Calculated properties

According to PET-OMat-S (machine-learned potential), lithium copper chloride (Li2CuCl3) [P-3m1] has a mean atomic volume of 16.9 Å³/atom.

At the DFT (PBEsol) level, lithium gallium selenide (LiGaSe2) [Ibam] shows a mass per unit volume of 4.542 g/cc, an average distance from each atom to its closest neighbor of 2.511 Å, an a-axis lattice constant of 6.416 Å, a lattice constant b of 8.658 Å, a unit cell dimension c of 6.176 Å and a d_avg (Li site to first-shell neighbours) of 2.976 Å. In experiments on LiGaSe2 (Pna21), the density is 4.24 g/cm³ (single crystal, calculated from X-ray cell).